Task: estimate the PET-OMAD-S (machine-learned potential) result for ScAl3N4 (Cc).
Answer: total energy with respect to the Cm configuration with 42% unlike-atom pairs -9.133 meV per atom

Q: What does MACE-MPA-0+D3(BJ) (machine-learned potential) give for monoclinic Zn4SSe3 (Cm, No. 8) (Cm-ordered, unlike-pair fraction 46%)?
A: The total energy with respect to the Cm configuration with 42% unlike-atom pairs is -0.772 meV per atom.

Task: estimate the PET-OMAD-S (machine-learned potential) result for monoclinic Ga3AlSb4 (Pm, No. 6).
Answer: total energy with respect to the Cm configuration with 42% unlike-atom pairs -0.013 meV per atom

Q: What does DFT-PBE give for monoclinic GaAl3As4 (Cc, No. 9) (remark: doubtful: it includes the strain energy of another functional's geometry)?
A: The total energy with respect to the Cm configuration with 42% unlike-atom pairs is -0.050 meV per atom.

Q: What does PBE+D2 give for monoclinic Nb3AsP2 (Cm, No. 8) (Cm-ordered, unlike-pair fraction 25%) (remark: doubtful: it includes the strain energy of another functional's geometry)?
A: The total energy with respect to the Cm configuration with 42% unlike-atom pairs is -3.511 meV per atom.

Task: estimate the PET-OMAD-S (machine-learned potential) result for monoclinic In3AlAs4 (Cm, No. 8) (Cm-ordered, unlike-pair fraction 46%).
Answer: total energy with respect to the Cm configuration with 42% unlike-atom pairs -2.927 meV per atom

Q: What does GFN1-xTB (tight binding) give for monoclinic SnSi3Ge4 (Cc, No. 9)?
A: The total energy with respect to the Cm configuration with 42% unlike-atom pairs is -3.827 meV per atom.

Task: estimate the PBE0 result for monoclinic In3AlSb4 (Cm, No. 8) (remark: doubtful: it includes the strain energy of another functional's geometry).
Answer: total energy with respect to the Cm configuration with 42% unlike-atom pairs 5.459 meV per atom

Task: estimate the GFN1-xTB (tight binding) result for monoclinic AlGa3As4 (Pm, No. 6).
Answer: total energy with respect to the Cm configuration with 42% unlike-atom pairs 0.106 meV per atom

Task: estimate the DFT-PBE result for monoclinic AlGa3N4 (Pm, No. 6) (remark: doubtful: it includes the strain energy of another functional's geometry).
Answer: total energy with respect to the Cm configuration with 42% unlike-atom pairs -1.151 meV per atom